Calculated properties

CdI2-type PtSe2 | r2SCAN | reflectance at 589 nm: 55.58 % | refractive index at 589 nm: 3.966 | extinction coefficient at 589 nm: 3.324 | refractive index at 193 nm: 1.743 | extinction coefficient at 193 nm: 1.631
CoCuAl2 (I4/mmm) | r2SCAN | reflectance at 589 nm: 40.15 % | refractive index at 589 nm: 2.895 | extinction coefficient at 589 nm: 2.044 | refractive index at 193 nm: 1.540 | extinction coefficient at 193 nm: 2.428
Sc2MnC2 (C2/m) | PBEsol (remark: doubtful: two programs disagree under PBEsol) | reflectance at 589 nm: 43.14 % | extinction coefficient at 589 nm: 2.263
CaNiF6 (R-3) | HSE06 (remark: doubtful: two programs disagree under PBEsol) | reflectance at 589 nm: 6.138 % | refractive index at 589 nm: 1.659
Ga3B3As4Sb2 (P3m1) | PBEsol | reflectance at 589 nm: 39.10 % | refractive index at 589 nm: 4.198 | extinction coefficient at 589 nm: 0.743 | refractive index at 193 nm: 1.125 | extinction coefficient at 193 nm: 2.807
L10 NbIr, ε_[001] = -2%, uniaxial | MN12-L | reflectance at 589 nm: 54.78 % | refractive index at 589 nm: 4.710 | extinction coefficient at 589 nm: 3.009 | refractive index at 193 nm: 1.389 | extinction coefficient at 193 nm: 2.830
Pb3Cd3S2Te4 (P4mm) | PBEsol | reflectance at 589 nm: 57.51 % | refractive index at 589 nm: 4.485 | extinction coefficient at 589 nm: 3.484 | refractive index at 193 nm: 1.302 | extinction coefficient at 193 nm: 1.752
In3Ga3NSb5 (Pmm2) | r2SCAN | reflectance at 589 nm: 69.24 % | refractive index at 589 nm: 2.544 | extinction coefficient at 589 nm: 4.530 | extinction coefficient at 193 nm: 2.154
Zr2GeAsTe2 (P-4m2) | r2SCAN+D3(BJ) | reflectance at 589 nm: 47.95 % | refractive index at 589 nm: 4.161 | extinction coefficient at 589 nm: 2.311 | refractive index at 193 nm: 1.519 | extinction coefficient at 193 nm: 2.550
Zr3Pd3Al2Ga (Ama2) | r2SCAN | reflectance at 589 nm: 58.06 % | refractive index at 589 nm: 3.735 | extinction coefficient at 589 nm: 3.634 | refractive index at 193 nm: 1.385 | extinction coefficient at 193 nm: 2.008
1T-TiSe2 | LDA | reflectance at 589 nm: 29.19 % | refractive index at 589 nm: 2.228 | extinction coefficient at 589 nm: 1.472 | refractive index at 193 nm: 1.056 | extinction coefficient at 193 nm: 1.444 [observed: refractive index 5.92]
SrMnHgGa2 (P4/mmm) | PBEsol | reflectance at 589 nm: 46.05 % | refractive index at 589 nm: 4.077 | extinction coefficient at 589 nm: 2.110 | refractive index at 193 nm: 0.990 | extinction coefficient at 193 nm: 1.921
Sn2BiSbTe5 (P1), ordered P1 structure with 33% unlike-atom pairs | PBEsol | reflectance at 589 nm: 68.19 % | refractive index at 589 nm: 3.281 | extinction coefficient at 589 nm: 4.788 | refractive index at 193 nm: 1.485 | extinction coefficient at 193 nm: 1.870
MgHg3Se2Te2 (Cmmm) | BEEF-vdW | reflectance at 589 nm: 55.43 % | refractive index at 589 nm: 3.651 | extinction coefficient at 589 nm: 3.337 | refractive index at 193 nm: 1.255 | extinction coefficient at 193 nm: 1.552
CoCrF6 (R-3) | r2SCAN | reflectance at 589 nm: 6.956 % | refractive index at 589 nm: 1.710 | extinction coefficient at 589 nm: 0.082 | refractive index at 193 nm: 1.736 | extinction coefficient at 193 nm: 0.629
MgTe (P42/mnm), ε_[100] = +1%, uniaxial | HSE06+BSE | reflectance at 589 nm: 21.53 % | refractive index at 589 nm: 2.731
Ta2MoS2Se4 (P3m1) | r2SCAN+D3(BJ) | reflectance at 589 nm: 33.47 % | refractive index at 589 nm: 3.634 | extinction coefficient at 589 nm: 0.613 | refractive index at 193 nm: 2.095 | extinction coefficient at 193 nm: 2.352
Mn2N (P42/mnm) | r2SCAN | reflectance at 589 nm: 51.79 % | refractive index at 589 nm: 3.421 | extinction coefficient at 589 nm: 2.973 | refractive index at 193 nm: 1.241 | extinction coefficient at 193 nm: 1.451
MgIn2Te4 (I422), pressurized to 4 GPa | WC | reflectance at 589 nm: 47.78 % | refractive index at 589 nm: 4.686 | extinction coefficient at 589 nm: 1.887 | refractive index at 193 nm: 1.227 | extinction coefficient at 193 nm: 2.245
La2Pt4InSn3 (P-4m2) | PBEsol | reflectance at 589 nm: 53.05 % | refractive index at 589 nm: 2.476 | extinction coefficient at 589 nm: 3.002 | refractive index at 193 nm: 1.552 | extinction coefficient at 193 nm: 1.949
VAgCd2 (P4/mmm) | PBEsol | reflectance at 589 nm: 66.60 % | refractive index at 589 nm: 3.280 | extinction coefficient at 589 nm: 4.579 | refractive index at 193 nm: 0.677 | extinction coefficient at 193 nm: 1.862
rhombohedral graphite (C) (R-3m) | rev-vdW-DF2 | reflectance at 589 nm: 28.12 % | refractive index at 589 nm: 2.578 | extinction coefficient at 589 nm: 1.243 | refractive index at 193 nm: 0.938 | extinction coefficient at 193 nm: 0.428 [observed: C (diamond, Fd-3m): refractive index 2.42 (at 514.5 nm)]
BaIrPb (P4/nmm), at 6 GPa | r2SCAN | reflectance at 589 nm: 51.57 % | refractive index at 589 nm: 3.025 | extinction coefficient at 589 nm: 2.964 | refractive index at 193 nm: 1.832 | extinction coefficient at 193 nm: 1.919
Pt4CuAl5 (P4/mmm) | r2SCAN (remark: doubtful) | reflectance at 589 nm: 61.12 % | extinction coefficient at 589 nm: 3.443